| Compound | Space group | Theory | Result |
|---|---|---|---|
| trigonal Ni2RhSb6 | P-31m | r2SCAN | nickel 3d density of states at the Fermi energy per eV per nickel atom 0.14; rhodium 4d density of states at the Fermi energy per eV per rhodium atom 0.14; antimony 5s density of states at the Fermi energy per eV per antimony atom 0.018; antimony 5p density of states at the Fermi energy per eV per antimony atom 0.31 |
| hexagonal PdZn15 | P-6m2 | r2SCAN | palladium 4d density of states at the Fermi energy per eV per palladium atom 0.076; zinc 3d density of states at the Fermi energy per eV per zinc atom 0.004 |
| orthorhombic Sr2PdSn | Amm2 | r2SCAN | strontium 4d density of states at the Fermi energy per eV per strontium atom 0.51; palladium 4d density of states at the Fermi energy per eV per palladium atom 0.22; tin 5s density of states at the Fermi energy per eV per tin atom 0.011; tin 5p density of states at the Fermi energy per eV per tin atom 0.74 |
| rhombohedral Ga7Sn6 | R-3m | r2SCAN | gallium 4s density of states at the Fermi energy per eV per gallium atom 0.11; gallium 4p density of states at the Fermi energy per eV per gallium atom 0.22; tin 5s density of states at the Fermi energy per eV per tin atom 0.075; tin 5p density of states at the Fermi energy per eV per tin atom 0.36 |
| Mg2Pt2Al | C2/c | r2SCAN | platinum 5d density of states at the Fermi energy per eV per platinum atom 0.13; aluminum 3p density of states at the Fermi energy per eV per aluminum atom 0.46 |
| monoclinic Hf2Pd4Au3 | C2/m | r2SCAN | hafnium 5d density of states at the Fermi energy per eV per hafnium atom 0.71; palladium 4d density of states at the Fermi energy per eV per palladium atom 0.16; gold 5d density of states at the Fermi energy per eV per gold atom 0.073 |
| tetragonal TbRu2P2 | I4/mmm | r2SCAN | terbium 5d density of states at the Fermi energy per eV per terbium atom 0.44; ruthenium 4d density of states at the Fermi energy per eV per ruthenium atom 0.47; phosphorus 3p density of states at the Fermi energy per eV per phosphorus atom 0.14 |
| Y2Rh2Sb | Immm | r2SCAN | yttrium 4d density of states at the Fermi energy per eV per yttrium atom 0.43; rhodium 4d density of states at the Fermi energy per eV per rhodium atom 0.33; antimony 5s density of states at the Fermi energy per eV per antimony atom 0.017; antimony 5p density of states at the Fermi energy per eV per antimony atom 0.23 |
| Sc2PO | R-3m | r2SCAN | scandium 3d density of states at the Fermi energy per eV per scandium atom 0.58; phosphorus 3p density of states at the Fermi energy per eV per phosphorus atom 0.081; oxygen 2p density of states at the Fermi energy per eV per oxygen atom 0.069 |
| Nb6WRh | I4/mmm | r2SCAN | niobium 4d density of states at the Fermi energy per eV per niobium atom 0.55; tungsten 5d density of states at the Fermi energy per eV per tungsten atom 0.55; rhodium 4d density of states at the Fermi energy per eV per rhodium atom 0.55 |
| Na2SnBr5 | Cmcm | r2SCAN+rVV10 | tin 5s density of states at the Fermi energy per eV per tin atom 0.55; tin 5p density of states at the Fermi energy per eV per tin atom 0.098; bromine 4p density of states at the Fermi energy per eV per bromine atom 0.23 |
| tetragonal La4ScTe5 | I4/mmm | r2SCAN+rVV10 | lanthanum 5d density of states at the Fermi energy per eV per lanthanum atom 0.93; lanthanum 4f density of states at the Fermi energy per eV per lanthanum atom 0.21; scandium 3d density of states at the Fermi energy per eV per scandium atom 1.66; tellurium 5s density of states at the Fermi energy per eV per tellurium atom 0.006; tellurium 5p density of states at the Fermi energy per eV per tellurium atom 0.071 |
| NdRuGe | P4/nmm | r2SCAN | neodymium 5d density of states at the Fermi energy per eV per neodymium atom 1.03; ruthenium 4d density of states at the Fermi energy per eV per ruthenium atom 0.74; germanium 4s density of states at the Fermi energy per eV per germanium atom 0.011; germanium 4p density of states at the Fermi energy per eV per germanium atom 0.39 |
| tetragonal Mg5AgGa4 | P4/mmm | r2SCAN | silver 4d density of states at the Fermi energy per eV per silver atom 0.030; gallium 4s density of states at the Fermi energy per eV per gallium atom 0.11; gallium 4p density of states at the Fermi energy per eV per gallium atom 0.44 |
| tetragonal LaPd4In6 | I-42m | r2SCAN | lanthanum 5d density of states at the Fermi energy per eV per lanthanum atom 0.52; lanthanum 4f density of states at the Fermi energy per eV per lanthanum atom 0.059; palladium 4d density of states at the Fermi energy per eV per palladium atom 0.15; indium 5s density of states at the Fermi energy per eV per indium atom 0.032; indium 5p density of states at the Fermi energy per eV per indium atom 0.34 |
| tetragonal MgIr2Ga2 | P4/mbm | r2SCAN | iridium 5d density of states at the Fermi energy per eV per iridium atom 0.29; gallium 4s density of states at the Fermi energy per eV per gallium atom 0.015; gallium 4p density of states at the Fermi energy per eV per gallium atom 0.15 |
| tetragonal Zr2Pd3Cu | P4mm | r2SCAN | zirconium 4d density of states at the Fermi energy per eV per zirconium atom 0.46; palladium 4d density of states at the Fermi energy per eV per palladium atom 0.081; copper 3d density of states at the Fermi energy per eV per copper atom 0.032 |
| tetragonal ScNiAlN | P4/nmm | r2SCAN | scandium 3d density of states at the Fermi energy per eV per scandium atom 0.37; nickel 3d density of states at the Fermi energy per eV per nickel atom 0.56; aluminum 3p density of states at the Fermi energy per eV per aluminum atom 0.20; nitrogen 2p density of states at the Fermi energy per eV per nitrogen atom 0.053 |
| tetragonal Ti3FePd12 | P4/mmm | r2SCAN | titanium 3d density of states at the Fermi energy per eV per titanium atom 0.19; iron 3d density of states at the Fermi energy per eV per iron atom 0.31; palladium 4d density of states at the Fermi energy per eV per palladium atom 0.046 |
| RhPt2 | P-3m1 | r2SCAN | rhodium 4d density of states at the Fermi energy per eV per rhodium atom 1.37; platinum 5d density of states at the Fermi energy per eV per platinum atom 0.97 |
| orthorhombic Co2IrPt3 | Cmmm | r2SCAN | cobalt 3d density of states at the Fermi energy per eV per cobalt atom 0.73; iridium 5d density of states at the Fermi energy per eV per iridium atom 1.39; platinum 5d density of states at the Fermi energy per eV per platinum atom 0.50 |
| ZrCu2Zn3 | P6/mmm | r2SCAN | zirconium 4d density of states at the Fermi energy per eV per zirconium atom 0.82; copper 3d density of states at the Fermi energy per eV per copper atom 0.080; zinc 3d density of states at the Fermi energy per eV per zinc atom 0.007 |
| tetragonal Sr2Ir3InGa4 | P-4m2 | r2SCAN | strontium 4d density of states at the Fermi energy per eV per strontium atom 0.33; iridium 5d density of states at the Fermi energy per eV per iridium atom 0.58; indium 5s density of states at the Fermi energy per eV per indium atom 0.051; indium 5p density of states at the Fermi energy per eV per indium atom 0.26; gallium 4s density of states at the Fermi energy per eV per gallium atom 0.053; gallium 4p density of states at the Fermi energy per eV per gallium atom 0.33 |
| rhombohedral BiScS2 | R-3m | r2SCAN | bismuth 6s density of states at the Fermi energy per eV per bismuth atom 0.020; bismuth 6p density of states at the Fermi energy per eV per bismuth atom 0.46; scandium 3d density of states at the Fermi energy per eV per scandium atom 0.024; sulfur 3p density of states at the Fermi energy per eV per sulfur atom 0.016 |
| tetragonal NbPd4Au3 | I4/mmm | r2SCAN | niobium 4d density of states at the Fermi energy per eV per niobium atom 1.02; palladium 4d density of states at the Fermi energy per eV per palladium atom 0.25; gold 5d density of states at the Fermi energy per eV per gold atom 0.15 |
| cubic RuIn4 | Im-3m | r2SCAN | ruthenium 4d density of states at the Fermi energy per eV per ruthenium atom 0.99; indium 5s density of states at the Fermi energy per eV per indium atom 0.042; indium 5p density of states at the Fermi energy per eV per indium atom 0.42 |
| orthorhombic Co2NiSi2 | Pmma | r2SCAN | cobalt 3d density of states at the Fermi energy per eV per cobalt atom 0.65; nickel 3d density of states at the Fermi energy per eV per nickel atom 0.39; silicon 3p density of states at the Fermi energy per eV per silicon atom 0.15 |
| hexagonal SrAgSb | P-62m | r2SCAN+rVV10 | strontium 4d density of states at the Fermi energy per eV per strontium atom 0.002; silver 4d density of states at the Fermi energy per eV per silver atom 0.001; antimony 5s density of states at the Fermi energy per eV per antimony atom 0.00; antimony 5p density of states at the Fermi energy per eV per antimony atom 0.006 |
| ZnAl | R-3m | r2SCAN | zinc 3d density of states at the Fermi energy per eV per zinc atom 0.009; aluminum 3p density of states at the Fermi energy per eV per aluminum atom 0.24 |
| LaMnAlGe2 | I-4m2 | r2SCAN | lanthanum 5d density of states at the Fermi energy per eV per lanthanum atom 0.24; lanthanum 4f density of states at the Fermi energy per eV per lanthanum atom 0.059; manganese 3d density of states at the Fermi energy per eV per manganese atom 0.20; aluminum 3p density of states at the Fermi energy per eV per aluminum atom 0.039; germanium 4s density of states at the Fermi energy per eV per germanium atom 0.006; germanium 4p density of states at the Fermi energy per eV per germanium atom 0.13 |
| hexagonal La2ZnAl3 | P6_3/mmc | r2SCAN | lanthanum 5d density of states at the Fermi energy per eV per lanthanum atom 0.64; lanthanum 4f density of states at the Fermi energy per eV per lanthanum atom 0.079; zinc 3d density of states at the Fermi energy per eV per zinc atom 0.011; aluminum 3p density of states at the Fermi energy per eV per aluminum atom 0.19 |
| PrPdHg | P-62m | r2SCAN | praseodymium 5d density of states at the Fermi energy per eV per praseodymium atom 1.14; palladium 4d density of states at the Fermi energy per eV per palladium atom 0.15; mercury 5d density of states at the Fermi energy per eV per mercury atom 0.020 |